First-principles data

InGaZnO4 (R3m) with Se on 11.1% of the Ga sites (1.4×10²¹ cm⁻³), crystal with Ga and Zn in separate layers, periodic array of neutral dopants, at the undoped r2SCAN lattice, site symmetry m, no spin-orbit coupling | TASK on r2SCAN geometries (remark: not checked against measurements; another form is close in energy, and other methods may prefer it) | calculated mean energy of the minority-spin Se p level in the gap (above the valence band edge): 2.12 eV | calculated bottom of the minority-spin Se p level in the gap (above the valence band edge): 2.07 eV | calculated top of the minority-spin Se p level in the gap (above the valence band edge): 2.15 eV | filling of the minority-spin Se p level in the gap: 0.0 % | share on Se of the minority-spin Se p level in the gap: 52 %